DFT results

- amorphous InGaZnO4 (cooled at 270 K/ps), In atom (bonded to 6 O at 2.14 to 2.24 Å), defect-free, quenched sample 3: HSE06 on r²SCAN geometries (remark: such values missed their lab check, which had only other elements; a learned potential made the glass) quadrupole coupling C_Q of ¹¹⁵In -87 MHz